Calculated properties

r²SCAN-L gives ordered Hf0.5Ti1.5Ga in Pmc2_1, No. 26 a mean density of states in a window of roughly ±0.4 eV centred on E_F of 1.107 states/eV per atom.

r²SCAN+rVV10 predicts that Bi1 Ca1 I1 O2(110) surface in Cmcm, No. 63 (5.2 Å film) has an EA of 1.77 eV.

TASK predicts that Co1 Cr2 Ga1 O6 in R3, No. 146 (remark: doubtful: the moment doesn't fit the electron count, so bands are partly filled on this k-mesh) has a highest spin moment of any atom of 3.029 μ_B.

HSEsol predicts that Ag1 Cu1 In1 Pd2 in R3m, No. 160 has a calculated band gap of 0.00 eV.